NaB2NbO6 in R-3, no. 148 by PBEsol → elastic constant C33 65.03 GPa, elastic constant C44 14.45 GPa, Hill-averaged Poisson ratio 0.228
K4Se3S in P3m1, no. 156 by PBE0 → elastic constant C33 19.59 GPa, elastic constant C44 9.37 GPa, Hill-averaged Poisson ratio 0.251, longitudinal sound velocity v_l (polycrystalline) 3.252 km s⁻¹, transverse sound velocity v_t of the polycrystalline aggregate 1.875 km s⁻¹, Debye temperature (elastic) 191.8 K
AgZnVS4 in I-4, no. 82 by r2SCAN → elastic constant C33 59.41 GPa, elastic constant C44 16.64 GPa, ω_max(Γ) of the simulation cell 460.5 cm^-1, Hill-averaged Poisson ratio 0.328, longitudinal sound velocity v_l (polycrystalline) 3.763 km s⁻¹, transverse sound velocity v_t of the polycrystalline aggregate 1.905 km s⁻¹
Lu4SnC2Sb in P-6m2, no. 187 by HSE06 → elastic constant C33 196.5 GPa, elastic constant C44 61.83 GPa, Hill-averaged Poisson ratio 0.226, longitudinal sound velocity v_l (polycrystalline) 4.270 km s⁻¹, transverse sound velocity v_t of the polycrystalline aggregate 2.540 km s⁻¹, Debye temperature (elastic) 305.4 K
ZrCo2BSi in I4mm, no. 107 by HSE06 → elastic constant C33 351.7 GPa, elastic constant C44 171.4 GPa, Hill-averaged Poisson ratio 0.221, longitudinal sound velocity v_l (polycrystalline) 7.787 km s⁻¹, transverse sound velocity v_t of the polycrystalline aggregate 4.663 km s⁻¹, Debye temperature (elastic) 679.3 K
Mg6RhIn2 in P-62m by PBEsol → elastic constant C33 82.09 GPa, elastic constant C44 26.78 GPa, Hill-averaged Poisson ratio 0.254, longitudinal sound velocity v_l (polycrystalline) 4.625 km s⁻¹, transverse sound velocity v_t of the polycrystalline aggregate 2.655 km s⁻¹, Debye temperature (elastic) 321.0 K
RbTlO2 in R-3m, no. 166 by PBEsol → elastic constant C33 133.2 GPa, elastic constant C44 29.72 GPa, Hill-averaged Poisson ratio 0.334, longitudinal sound velocity v_l (polycrystalline) 3.875 km s⁻¹, transverse sound velocity v_t of the polycrystalline aggregate 1.933 km s⁻¹, Debye temperature (elastic) 252.9 K
Ti3Mo2Ge3C8 in P3m1, no. 156 by PBEsol → elastic constant C33 355.7 GPa, elastic constant C44 34.64 GPa, Hill-averaged Poisson ratio 0.347, longitudinal sound velocity v_l (polycrystalline) 7.082 km s⁻¹, transverse sound velocity v_t of the polycrystalline aggregate 3.424 km s⁻¹, Debye temperature (elastic) 493.8 K
BaScGeF in P4/nmm by PBEsol → elastic constant C33 48.32 GPa, elastic constant C44 21.45 GPa, Hill-averaged Poisson ratio 0.275, longitudinal sound velocity v_l (polycrystalline) 3.993 km s⁻¹, transverse sound velocity v_t of the polycrystalline aggregate 2.225 km s⁻¹, Debye temperature (elastic) 254.2 K
VIrCo in P63/mmc, no. 194 by PBEsol → elastic constant C33 588.3 GPa, elastic constant C44 135.7 GPa, Hill-averaged Poisson ratio 0.278, longitudinal sound velocity v_l (polycrystalline) 6.131 km s⁻¹, transverse sound velocity v_t of the polycrystalline aggregate 3.402 km s⁻¹, Debye temperature (elastic) 490.6 K
SrLaAg2Sb2 in P-3m1, no. 164 by HSE06 → elastic constant C33 56.39 GPa, elastic constant C44 28.65 GPa, Hill-averaged Poisson ratio 0.265, longitudinal sound velocity v_l (polycrystalline) 3.689 km s⁻¹, transverse sound velocity v_t of the polycrystalline aggregate 2.085 km s⁻¹, Debye temperature (elastic) 227.6 K
MgTiTa in P4/nmm, no. 129 by PBEsol → elastic constant C33 87.63 GPa, elastic constant C44 65.33 GPa, intraband plasma frequency ω_p (isotropic average) 3.714 eV, intraband plasma frequency ω_p (E ∥ ab) 3.963 eV, intraband plasma energy for polarisation parallel to the c axis 3.158 eV, directionally averaged resistivity–mean free path product 12.29 10⁻¹⁶ Ω m²
CaCdSe2 in R-3m by PBEsol → elastic constant C33 90.27 GPa, elastic constant C44 27.73 GPa, Hill-averaged Poisson ratio 0.301, longitudinal sound velocity v_l (polycrystalline) 4.251 km s⁻¹, transverse sound velocity v_t of the polycrystalline aggregate 2.269 km s⁻¹, Debye temperature (elastic) 261.8 K